The reaction B-N + CH3OH → B-OCH3 + H-N of one molecule with one B-N bond in amorphous SiBCN containing 8 atomic percent hydrogen (modeled as Si28B24N54C8H10) (one scissile bond of 1.46 Å, chosen for a low-energy TS, B under attack linked to 2 N and 1 C, leaving-group N linked to 1 B and 2 Si at 109° and 114° to the scissile bond) was studied in r2SCAN+rVV10 (remark: not checked against measurements; the glass is a bond-switching model; this glass's gap and easiest reactions may be those of defects), where its pre-reaction complex (PRC) formation energy from the free gas molecule and the empty glass host equals -0.74 eV.

The reaction La-O + H2 → La-H + H-O of one molecule with one La-O bond in amorphous La2O3 (at one 2.31 Å bond picked as typical, with the attacked La bonded to 5 O, and the leaving O to 4 La at angles of 98°, 103° and 124° to the bond) was studied in r2SCAN on r2SCAN+rVV10 geometries (remark: not checked against measurements; a learned potential made the glass; other bonds change too; the search is unsure in glasses with a metal), where its pre-reaction complex (PRC) formation energy from the free gas molecule and the empty glass host equals 0.70 eV.

The reaction Na-O + H2 → Na-H + H-O of one molecule with one Na-O bond in Na2Si2O5 in the amorphous state (single typical site, bond length 2.24 Å, first shell of target Na: 5 O, of leaving O: 1 Si and 3 Na, angles to the bond at O: 86°, 116°, 120°) was studied in r2SCAN+rVV10 (remark: not checked against measurements; a learned potential made the glass; other bonds change too; the search is unsure in glasses with a metal; includes a lasting rearrangement of the glass), where its pre-reaction complex (PRC) formation energy from the free gas molecule and the empty glass host equals 0.79 eV.

Within rev-vdW-DF2 on r2SCAN+rVV10 geometries, the reaction Hf-O + H2S → Hf-SH + H-O of one molecule with one Hf-O bond in HfSiO4 in the amorphous state (one typical site: 2.07 Å bond, attacked Hf with 6 O neighbors, leaving O with 1 Si and 2 Hf neighbors, angles to the bond 100° and 141°) (remark: not checked against measurements; a learned potential made the glass; the search is unsure in glasses with a metal) is found to have a pre-reaction complex (PRC) formation energy from the free gas molecule and the empty glass host of 1.26 eV.

Within r2SCAN+rVV10, the reaction As-Se + NH3 → As-NH2 + H-Se of one molecule with one As-Se bond in As2Se3 in the amorphous state (at one 2.43 Å bond selected for low transition-state and product energies, attacked As coordinated by 3 Se, leaving Se by 2 As, As–Se–As angle 91°) (remark: not checked against measurements; a learned potential made the glass) is found to have a pre-reaction complex (PRC) formation energy from the free gas molecule and the empty glass host of -0.26 eV.

Within r2SCAN+rVV10, the reaction Si-Si + H2 → Si-H + H-Si of one molecule with one Si-Si bond in amorphous SiO_x network with stoichiometry x = 1.75 (represented by Si40O70) (a 2.37-Å bond chosen so that both the transition state and the product are low in energy, with 3 O and 1 Si on the attacked Si and 3 O and 1 Si on the leaving Si at 107°, 110° and 112° to the bond) (remark: not checked against measurements; the glass is a bond-switching model) is found to have a pre-reaction complex (PRC) formation energy from the free gas molecule and the empty glass host of -0.11 eV.

The reaction Si-CH3 + CH3OH → Si-OCH3 + CH4 of one molecule with one Si-CH3 bond in non-crystalline SiC hydrogenated to 42 at.% H (cell formula Si40C44H60) (one 1.87 Å Si–C bond chosen for a low transition state, attacked Si bonded to 1 H and 3 C, leaving C bonded to 3 H and 1 Si at 107°, 112° and 114° to the bond) was studied in rev-vdW-DF2 on r2SCAN+rVV10 geometries (remark: not checked against measurements; the glass is a bond-switching model), where its pre-reaction complex (PRC) formation energy from the free gas molecule and the empty glass host equals 0.00 eV.

The reaction Al-O + H2 → Al-H + H-O of one molecule with one Al-O bond in amorphous Zr2Al2O7 (at one 1.81 Å bond picked for a low transition state, with the attacked Al bonded to 5 O, and the leaving O to 1 Al and 2 Zr at angles of 101° and 125° to the bond) was studied in r2SCAN on r2SCAN+rVV10 geometries (remark: not checked against measurements; a learned potential made the glass; the search is unsure in glasses with a metal), where its pre-reaction complex (PRC) formation energy from the free gas molecule and the empty glass host equals 0.70 eV.

The reaction Hf-O + H2 → Hf-H + H-O of one molecule with one Hf-O bond in Hf2Si2O5N2 in the amorphous state (for cleavage of one 2.21 Å bond selected for a low transition-state energy, where the attacked Hf has 6 O neighbors and the departing O has 3 Hf neighbors, with angles of 99° and 137° to the bond at that O) was studied in rev-vdW-DF2 on r2SCAN+rVV10 geometries (remark: not checked against measurements; a learned potential made the glass; the search is unsure in glasses with a metal), where its pre-reaction complex (PRC) formation energy from the free gas molecule and the empty glass host equals -0.16 eV.

The reaction Ge-Ge + NH3 → Ge-NH2 + H-Ge of one molecule with one Ge-Ge bond in amorphous GeSe (at one 2.47 Å bond picked as typical, with the attacked Ge bonded to 2 Se and 2 Ge, and the leaving Ge to 2 Se and 2 Ge at angles of 91°, 102° and 151° to the bond) was studied in PBE0-D3(BJ) on r2SCAN+rVV10 geometries (remark: not checked against measurements; a learned potential made the glass), where its pre-reaction complex (PRC) formation energy from the free gas molecule and the empty glass host equals -0.13 eV.

The reaction Si-O + NH3 → Si-NH2 + H-O of one molecule with one Si-O bond in amorphous La2Si2O7 (at one 1.61 Å bond picked as typical, with the attacked Si bonded to 4 O, and the leaving O to 1 Si and 2 La at angles of 95° and 139° to the bond) was studied in r2SCAN+rVV10 (remark: not checked against measurements; a learned potential made the glass; other bonds change too; the search is unsure in glasses with a metal), where its pre-reaction complex (PRC) formation energy from the free gas molecule and the empty glass host equals 0.07 eV.

The reaction Zn-O + H2 → Zn-H + H-O of one molecule with one Zn-O bond in Zn2SiO4 in the amorphous state (one typical site: 1.87 Å bond, attacked Zn with 4 O neighbors, leaving O with 1 Si and 2 Zn neighbors, angles to the bond 111° and 127°) was studied in rev-vdW-DF2 on r2SCAN+rVV10 geometries (remark: not checked against measurements; a learned potential made the glass; the search is unsure in glasses with a metal), where its pre-reaction complex (PRC) formation energy from the free gas molecule and the empty glass host equals 0.00 eV.

The reaction B-O + H2 → B-H + H-O of one molecule with one B-O bond in borosilicate glass with an atomic ratio B:Si = 4:15 (modeled as Si30B8O72) (at a representative 1.37 Å B–O bond, attacked B coordinated by 3 O, leaving O by 1 B and 1 Si, B–O–Si angle 118°) was studied in PBE0-D3(BJ) on r2SCAN+rVV10 geometries (remark: not checked against measurements; the glass is a bond-switching model), where its pre-reaction complex (PRC) formation energy from the free gas molecule and the empty glass host equals 0.54 eV.

The reaction Se-Se + HBr → Se-Br + H-Se of one molecule with one Se-Se bond in GeSe2 in the amorphous state (at one 2.41 Å bond picked for a low transition state, with the attacked Se bonded to 1 Ge and 1 Se, and the leaving Se to 1 Ge and 1 Se at an angle of 86° to the bond) was studied in r2SCAN on r2SCAN+rVV10 geometries (remark: not checked against measurements; a learned potential made the glass), where its pre-reaction complex (PRC) formation energy from the free gas molecule and the empty glass host equals 0.00 eV.

The reaction Ge-S + H2 → Ge-H + H-S of one molecule with one Ge-S bond in GeS2 in the amorphous state (scission of a representative 2.26 Å bond, with 4 S around the attacked germanium and 2 Ge subtending 83° at the leaving sulfur) was studied in r2SCAN on r2SCAN+rVV10 geometries (remark: not checked against measurements; a learned potential made the glass), where its pre-reaction complex (PRC) formation energy from the free gas molecule and the empty glass host equals 0.04 eV.

The reaction B-O + CH3OH → B-OCH3 + H-O of one molecule with one B-O bond in borophosphosilicate glass with three B and two P to 14 Si (modelled as Si28B6P4O75) (at one 1.36 Å bond picked as typical, with the attacked B bonded to 3 O, and the leaving O to 1 B and 1 Si at an angle of 124° to the bond) was studied in r2SCAN on r2SCAN+rVV10 geometries (remark: not checked against measurements; the glass is a bond-switching model), where its pre-reaction complex (PRC) formation energy from the free gas molecule and the empty glass host equals -0.32 eV.

The reaction Nb-O + CH3OH → Nb-OCH3 + H-O of one molecule with one Nb-O bond in Nb2O5 in the amorphous state (scission of a representative 1.83 Å bond, with 5 O around the attacked niobium and 2 Nb subtending 136° at the leaving oxygen) was studied in PBE0-D3(BJ) on r2SCAN+rVV10 geometries (remark: not checked against measurements; a learned potential made the glass; other bonds change too; the search is unsure in glasses with a metal; includes a lasting rearrangement of the glass), where its pre-reaction complex (PRC) formation energy from the free gas molecule and the empty glass host equals -0.06 eV.

Within rev-vdW-DF2 on r2SCAN+rVV10 geometries, the reaction Ca-O + H2 → Ca-H + H-O of one molecule with one Ca-O bond in CaMgSi2O6 in the amorphous state (calcium–oxygen bond of 2.47 Å taken as representative, attacked calcium with 5 O neighbours, leaving oxygen bonded to 1 Si, 2 Mg and 1 Ca at 92°, 97° and 117° to the bond) (remark: not checked against measurements; a learned potential made the glass; the search is unsure in glasses with a metal; includes a lasting rearrangement of the glass) is found to have a pre-reaction complex (PRC) formation energy from the free gas molecule and the empty glass host of 0.08 eV.

The reaction Si-OH + H2S → Si-SH + H2O of one molecule with one Si-OH bond in OH-containing amorphous SiO2 (OH/Si molar ratio 1/6, cell composition Si36O75H6) (one 1.62 Å bond screened for low product energy, nearest neighbours 4 O for the attacked Si and 1 H plus 1 Si for the leaving O, whose bond angle is 118°) was studied in PBE0-D3(BJ) on r2SCAN+rVV10 geometries (remark: not checked against measurements; the glass is a bond-switching model), where its pre-reaction complex (PRC) formation energy from the free gas molecule and the empty glass host equals -0.67 eV.